Simulation summary

The neutral Te vacancy (V<sub>Te</sub>) in HgZn<sub>2</sub>Se<sub>2</sub>Te (space group #156) (periodic cell with 24 atoms) was studied in vdW-DF-C09, where its computed largest eigenvalue gap in the neighborhood of the Fermi level equals 0.897 eV and its computed energy separation between the highest filled and lowest empty states equals 0.897 eV.
Within r2SCAN+SOC, Zr substituting for Pt in Pt2Al3 (space group P-3m1) (1 in 18) (remark: doubtful: it includes the strain energy of another functional's geometry) is found to have a substitutional energy of 4.7 eV.
Within PBEsol+DMFT, NbCrC<sub>2</sub> (space group #123) is found to have a largest long-lived d-shell local moment in the paramagnetic state of 1.426 μ_B, a largest unscreened (instantaneous) d-shell local moment of 2.297 μ_B and a quasi-particle mass in units of the bare band mass of 2.948.
Within r²SCAN, a (110)-oriented slab of YAu<sub>2</sub>In (t ≈ 7 Å, outermost Au atoms replaced with Hg) is found to have a workfunction of 4.3 eV.